First-principles data

Crystal; System; Theory; Remark; q for E_VBM ≤ EF ≤ E_CBM in a-InGaZnO4 [e]
vacant O site near the boundary between non-crystalline SiO2 and non-crystalline InGaZnO4 (model 2); d = 6.4 Å from interface 2 into a-InGaZnO4, first shell 2 Ga / 1 In / 1 Zn; TASK; "one site in one model; shallow levels aren't counted; includes a wider rearrangement of the stack; a lower structure may be missing"; 2